DFT results

| Crystal | Symmetry | Case | Functional | Remark | Result |
|---|---|---|---|---|---|
| Li₂K₂SeTe | P4mm | - | HSE06 hybrid DFT | - | computed lowest direct bandgap 3.239 eV |
| C4H4N8 | P21/c | - | PET-MAD-S 1.6+D3(BJ) (machine-learned potential) | - | wavenumber of the lowest-lying optical phonon at the Brillouin zone centre (negative if imaginary) 47.01 cm-1 |
| In₂Ag₂Au₇ | C2/m | - | r2SCAN meta-GGA | - | formation energy per atom -0.10 eV atom⁻¹ |
| BiIn₂Au₂ | P3̄m1 | - | DFT-LDA | doubtful: the k-mesh, or the interpolation on it, may be too coarse | density of electronic states g(E) within roughly 0.2 eV on either side of the Fermi level 0.410 states/eV per atom |
| C₄H₈N₂S₄ | C2/m | - | HSE06+D3(BJ) | - | volume 13.8 Å³ per atom |
| C₂H₄P₄ | Cc | - | TPSSh | - | computed lowest direct bandgap 1.967 eV |
| B₅PAs₂Sb₂ | Imm2 | - | PET-OMAD-S (machine-learned potential) | - | compression modulus 124 GPa |
| C₁₆H₁₆N₂O₄ | P1̄ | - | HISS | - | computed lowest direct bandgap 5.247 eV |
| Sc2SbTe | R-3m | - | DFT-LDA | - | volume 24.0 Å³ per atom |
| PtVTe₄ | P2/m | - | SCAN | - | total magnetic moment per atom 0.30 μB/atom |
| GaAl₂Ir₃Sr₃Ba₃ | Cm | +0.8% uniaxial strain along [010] | HSE06 hybrid DFT | - | computed electronic band gap 0.00 eV |
| PdCrO4 | Cmmm | spins parallel | r2SCAN meta-GGA | - | total magnetic moment per atom 0.33 μB/atom |
| VO2 | Fm-3m | - | vdW-DF2 | - | density of electronic states g(E) within roughly 0.2 eV on either side of the Fermi level 0.786 states/eV per atom; mean carrier speed at the Fermi energy 1.225 10⁵ m/s; spin polarization P close to the Fermi level 99.98 %; Hill-averaged shear modulus GH 96.86 GPa; polycrystalline Young's modulus (Hill) 255.4 GPa; elastic stiffness constant C11 517.6 GPa |
| GaNbZrC | P3m1 | P3m1 order with 33% unlike pairs | PET-OMat-S (machine-learned potential) | - | volume 15.8 Å³ per atom |
| Hf₃Ge₄ | Cmcm | - | MACE-MPA-0 (machine-learned potential) | - | wavenumber of the lowest-lying optical phonon at the Brillouin zone centre (negative if imaginary) 38.01 cm-1 |
| MgGeTe₂ | P4/mmm | - | vdW-DF-cx | - | elastic stiffness constant C44 19.89 GPa; Poisson's ratio (Voigt–Reuss–Hill average) 0.228; isotropic aggregate VP 4.197 km/s; transverse elastic wave velocity in the polycrystal 2.492 km/s; Debye temperature ΘD from the average sound velocity 274.3 K |
| AlMnLa₂O₆ | R3̄ | - | DFT-LDA | doubtful: it includes the strain energy of another functional's geometry | formation energy per atom -3.25 eV atom⁻¹ |
| HfWO5 | Pm | +2% biaxial strain in the (001) plane | r2SCAN meta-GGA | - | volume 13.2 Å³ per atom |
| GaAl₃Au₂V₂ | Fmmm | - | r2SCAN meta-GGA | - | D_calc 9.018 g/cm^3; mean NN distance 2.713 Å; length of lattice vector a 7.357 Å; lattice constant b 7.976 Å; cell length c 8.115 Å; average of the 12 shortest interatomic distances from the V site 2.765 Å |
| TiTe₃ | P4/mmm | on the lattice of SnTe3 | r2SCAN meta-GGA | - | density of electronic states g(E) within roughly 0.2 eV on either side of the Fermi level 0.541 states/eV per atom; spin polarization P close to the Fermi level 48.11 %; largest single-site spin moment (m_max) 1.670 Bohr magnetons |
| ordered GaP₀.₈₇₅Sb₀.₁₂₅ | I4̄2m | -0.8% biaxial strain in the (001) plane | r2SCAN meta-GGA | - | volume 21.0 Å³ per atom |
| TiMoCSi | R3m | - | DFT (PBEsol) | - | volume 12.8 Å³ per atom |
| BiGaRh₂Nb₂ | I4̄2d | - | vdW-DF2 | - | directionally averaged hole effective mass (harmonic mean) 0.473 m_0 |
| SmAg2Ge2 | I4/mmm | -1% biaxial strain in the (001) plane | mTASK | - | density of electronic states g(E) within roughly 0.2 eV on either side of the Fermi level 1.250 states/eV per atom; spin polarization P close to the Fermi level 80.87 %; largest single-site spin moment (m_max) 5.463 Bohr magnetons |
| Ir4AgCu | Amm2 | - | r2SCAN meta-GGA | - | density of electronic states g(E) within roughly 0.2 eV on either side of the Fermi level 1.160 states/eV per atom |
| C₈H₂₁NO₄S | P1̄ | - | DFT-LDA | - | computed electronic band gap 5.69 eV |
| LiGaMn2O6 | R3 | spins ferromagnetic | LDA+U | - | total magnetic moment per atom 0.60 μB/atom |
| Cd3SbI3 | Pm | - | DFT (PBEsol) | - | compression modulus 13 GPa |
| ordered Mg₀.₅Cd₀.₅S | P4̄m2 | - | DFT (PBEsol) | - | Hill-averaged shear modulus GH 17.71 GPa; polycrystalline Young's modulus (Hill) 48.37 GPa; elastic stiffness constant C11 90.99 GPa; elastic stiffness constant C12 37.73 GPa; elastic stiffness constant C13 53.22 GPa |
| CaHfN2O8 | P-3 | on the lattice of SrHfN2O8 | DD-r2SCANH | - | computed electronic band gap 7.08 eV |
| C₁₀H₈As₃O₆Nb | C2 | - | rVV10 | without LO-TO splitting | maximum zone-center phonon frequency (no LO-TO splitting) 3104 cm-1 |
| InAu₂Co | Pmmm | - | r2SCAN meta-GGA | doubtful: it relaxed to a cell whose proportions differ from the given one's by over 8% | compression modulus 126 GPa |